Simulation summary

With Stillinger-Weber (force field), we obtain for ZnHg4Se2Te3 [I-4m2, #119] a volume per atom of 30.3 A^3/atom.
With BEEF-vdW, we obtain for CaMg6Lu [P-6m2, #187] a volume per atom of 25.6 A^3/atom.
With GGA-PBEsol, we obtain for Nb4GaC2P [P-6m2, #187] (pressure: 3 GPa) a volume per atom of 13.6 A^3/atom.
Calculations on Y3Pt [Cmcm, #63] (pressure: 6 GPa) with r²SCAN yield a volume per atom of 25.1 A^3/atom.